Crystal, Space group, Theory, Remark, Formation energy [eV per atom]
Hf2TaIr, P4/mmm, r2SCAN, -, -0.5
Na2BaSrP2, P-4m2, HSE06, -, -0.9
PtPd2NiGe2, P-4m2, HSE06, doubtful: it includes the strain energy of another functional's geometry, -0.6
Hf2TiSb, P4/mmm, MS1, -, -0.4